We ran r²SCAN on the (100) facet of Zr₂TiZn₃ in P4/mmm (outermost layer half a plane of Zn, subsurface Zr₂Ti) and found that its work function is 4.1 eV. When the (001) surface of VAu5 in Cmmm (ending in 3 Au over VAu2) is calculated with r²SCAN, the work function is 4.9 eV. We ran r²SCAN on the (011̄2) facet of PtGaO₂ in R3̄m (outermost layer O, subsurface PtGa) and found that its work function is 4.8 eV. When the (011̄2) facet of V₂Fe₃Ge₂ in R3m (outermost layer half a plane of Fe, subsurface 2 Ge) is calculated with r²SCAN, the work function is 4.8 eV. We ran r²SCAN on the (100) facet of TmBe₁₃ in Fm3̄c (outermost layer half a plane of Tm, subsurface 2 Be) and found that its work function is 3.6 eV. We ran r²SCAN on the (110) facet of La₃In₅ in Cmcm (outermost layer half a plane of In, subsurface La) and found that its work function is 3.7 eV. We ran r²SCAN on the (001) surface of Ni2CuAl3 in P4/mmm (ending in Cu over Al) and found that its work function is 4.4 eV. We ran r²SCAN on the (001) facet of Sc₃Se₂S₂ in C2/m (outermost layer Se, subsurface Sc) and found that its work function is 4.3 eV. When the (110) facet of Sc₃SiSe₂ in C2/c (outermost layer Sc, subsurface Se) is calculated with r²SCAN, the work function is 2.7 eV. When the (10-11) surface of Mg4RhIrGe2 in P-6m2 (ending in half a plane of Mg over MgGe and Rh) is calculated with r²SCAN, the work function is 3.6 eV. We ran r²SCAN on the (101̄0) facet of YNi₂Al₃ in P6/mmm (outermost layer half a plane of Al, subsurface Ni) and found that its work function is 4.3 eV. We ran r²SCAN on the (211) facet of YCu₇O₁₂ in Im3̄ (outermost layer O, subsurface 2 Cu (out of YCu₃) and O) and found that its work function is 6.4 eV. When the (110) surface of RuAl2 in I4/mmm (ending in RuAl2 over RuAl2) is calculated with r²SCAN, the work function is 4.4 eV. We ran r²SCAN on the (111) facet of cubic Laves phase EuRh₂ (outermost layer Rh, subsurface Eu) and found that its work function is 3.0 eV. When the (0001) facet of CaAgBi in P6₃mc (outermost layer half a plane of Ca, subsurface Bi) is calculated with r²SCAN+rVV10, the work function is 2.8 eV. When the (101̄1) facet of GeP₃ in R3̄m (outermost layer GeP, subsurface 2 P) is calculated with r²SCAN, the work function is 4.7 eV.